With r2SCAN+rVV10, we obtain for substitutional Mn on the Si site (Mn_Si) in β-trisilicon tetranitride (on 1 of 18 sublattice sites) a net spin moment of the cell of 3 μB and a largest spin moment on one atom of 2.408 μB.

Calculations on the (0 0 1) face of tetragonal ScFe4Si2 in P42/mnm (5.6-Å-thick slab) with DFT (PBEsol) yield a surface energy of 2.81 J/m².

With DFT (PBEsol), we obtain for substitutional Ir on the Rh site (Ir_Rh) in cubic TaRhCu4 in F-43m (on 1 of 4 sublattice sites) a density of states within about 0.4 eV of the Fermi level of 0.407 states/eV per atom.

Calculations on hexagonal Ru3Ga in P63/mmc with DFT (PBEsol) (remark: doubtful: the cell is unstable against strain in DFT) yield a bulk modulus of 274 GPa.

With DFT (LDA), we obtain for monoclinic ordered In0.1Ga0.1Al0.8As0.4Sb0.6 in Pm (remark: doubtful: the gap is so narrow that the bands may be crossed or inverted) a calculated band gap of 0.05 eV.

Calculations on a neutral V vacancy (site 1 of 4) in ZrTa3V8 in P3m1 (36-atom cell) with r2SCAN+SOC yield a density of states within about 0.4 eV of the Fermi level of 1.179 states/eV per atom.

Calculations on a neutral O vacancy (site 1 of 2) in CaTi4O8 in R-3m (26-atom cell, from the pure elements) with DFT (r2SCAN) yield a formation energy of 6.11 eV.

With DFT (r2SCAN), we obtain for neutral antisite Al on the In sublattice (Al_In) (site 4 of 4) in trigonal In2AlPSb2 in P3m1 (supercell of 48 atoms) a mean outward shift of the defect site's first shell of neighbours of -0.129 Å and a largest shift of a host atom of 0.138 Å.

Calculations on neutral antisite Zr on the Ba sublattice (Zr_Ba) (site 2 of 2) in trigonal Ba3ZrTi2O9 in P-3m1 (supercell of 30 atoms) with DSH yield a calculated gap between filled and empty levels of 0.000 eV.

With optPBE-vdW, we obtain for a neutral Sn-site vacancy (V_Sn) (next to 3 Cu) in triclinic Sr3CuSn3 in P-1 (supercell of 28 atoms) a density of states within about 0.4 eV of the Fermi level of 0.363 states/eV per atom.

With hybrid DFT (HSE06), we obtain for cubic K2PdH6 in Fm-3m a volume of 15.3 Å³ per atom.

With HSE12s, we obtain for RuCoNiCu2Al5 in Amm2 a density of states within about 0.4 eV of the Fermi level of 0.223 states/eV per atom, a spin polarisation near the Fermi level of -0.40 %, a largest spin moment on one atom of 1.739 μB and an energy of mixing from RuNi2Cu2Al5 and RuCo2Cu2Al5 in the Amm2 structure of 3.149 meV/atom.